First-principles data

compound & symmetry & case & theory & result & experiment \\
\hline
LiAl (lithium aluminide) & I4$_{1}$/amd & gallium atom occupying a lithium lattice site, under -0.75% of biaxial strain in the (001) plane, 1 in 16 & rev-vdW-DF2 & density of states within about 0.4 eV of the Fermi energy 0.181 states/eV per atom & - \\
Mg3ZnO4 & R-3m & (11-20) surface, 6.0 Å film & DFT-PBEsol & surface energy per unit area 2.07 J m⁻² & - \\
CdZnF4 & Cmmm & (100) surface, 13.9 Å film & DFT-PBEsol & ionization potential (IP) 8.38 eV & - \\
CsCaBr$_{3}$ (cesium calcium bromide) & P6$_{3}$/mmc & - & PBE0@PBE & computed bandgap energy 6.39 eV & - \\
Al2O3 & R-3 & - & DFT-PBE & E$_{form}$ -2.96 eV per atom & Al2O3 (phase not stated): formation enthalpy -1676 kJ/mol (298.15 K) \\
α-bismuth & - & (11-20) facet, 6.8 Å film & MACE-MPA-0 (machine-learned potential) & surface energy per unit area 0.37 J m⁻² & Bi (phase not stated): mean surface energy 0.55 J/m² (523 K) \\
ZnCo3Br8 & - & sheet & DFT-r2SCAN & magnetic moment per atom 0.75 μB/atom & - \\
CdCl2 & R-3m & sheet, 2 layers & r2SCAN+D3(BJ) & cleavage energy 0.20 J m⁻² & - \\